* AlInYLa (space group Imm2, #44): r2SCAN meta-GGA unit cell dimension a 5.349 Å, lattice constant b 5.350 Å, lattice constant c 7.612 Å, density ρ 5.635 g/cm^3, average distance from each atom to its closest neighbor 3.281 Å, average distance between In and its 8 nearest neighbours 3.283 Å